First-principles data

Compound, Case, Functional, Remark, Lattice thermal conductivity along b at 300 K by the Boltzmann equation in a learned potential [W/(m K)], Lattice thermal conductivity along c at 300 K by the Boltzmann equation in a learned potential [W/(m K)]
alpha-manganese molybdate, temperature: 300, "Boltzmann equation in PET-OMat, on a structure that the potential relaxed and DFT didn't", without scattering by spins, 1.21, 1.39